| formula | case | functional | remark | result |
|---|---|---|---|---|
| low-density amorphous InGaZnO4 (5.53 g/cm³) | O atom (bonded to 1 In, 1 Ga and 2 Zn; 3.47 Å from the defect) at interstitial H (charge +1; as a hydroxyl; nearest metals Zn at 2.4 Å, Zn at 2.5 Å, Zn at 2.7 Å, In at 3.1 Å and Ga at 3.4 Å) | r²SCAN | such values missed their lab check; a learned potential made the glass; includes a lasting rearrangement of the glass | ¹⁷O quadrupole coupling C_Q (eQV_zz/h) -3.33 MHz; quadrupolar asymmetry parameter ηQ 0.64 |
| amorphous In-Ga-Zn oxide (In:Ga:Zn = 4:2:3) | O atom (bonded to 2 In, 1 Ga and 1 Zn; 3.45 Å from the defect) at interstitial H (charge +1; as a hydroxyl; nearest metals Zn at 2.5 Å, Zn at 2.5 Å, In at 2.5 Å, Ga at 2.8 Å and Ga at 2.8 Å) | LAK on r2SCAN geometries | such values missed their lab check; a learned potential made the glass; the sign means little, as η is near 1 | ¹⁷O quadrupole coupling C_Q (eQV_zz/h) -2.28 MHz |